At the r²SCAN level, hexagonal Hf4AsGaN2 [P-6m2, #187] shows a phonon resistivity ρ_ph perpendicular to c at T = 300 K of 38.92 micro-ohm cm, a phonon-limited resistivity along the c axis at 300 K of 80.62 micro-ohm cm, an electron-phonon interaction constant lambda of 0.592 and an electronic mean free path at T = 300 K of 4.708 nm.
At the PBEsol level, Y2TiRh3 [P4/mmm] (on the lattice of Sc2TiRh3) shows a phonon resistivity ρ_ph perpendicular to c at T = 300 K of 29.67 micro-ohm cm, a phonon-limited resistivity along the c axis at 300 K of 24.55 micro-ohm cm, an electron-phonon interaction constant lambda of 0.542 and an electronic mean free path at T = 300 K of 4.468 nm.
At the r²SCAN level, tetragonal BaPt2Al2 [I4/mmm, #139] shows a phonon resistivity ρ_ph perpendicular to c at T = 300 K of 11.49 micro-ohm cm, a phonon-limited resistivity along the c axis at 300 K of 40.01 micro-ohm cm, an electron-phonon interaction constant lambda of 0.348 and an electronic mean free path at T = 300 K of 9.794 nm.
At the r²SCAN level, Ti2TaAl3 [P-3m1] shows a phonon resistivity ρ_ph perpendicular to c at T = 300 K of 42.31 micro-ohm cm, a phonon-limited resistivity along the c axis at 300 K of 31.09 micro-ohm cm, an electron-phonon interaction constant lambda of 0.421 and an electronic mean free path at T = 300 K of 4.429 nm.